Calculated properties

## SbOI3 (C2/m)
rev-vdW-DF2 results
computed band gap: 0.00 eV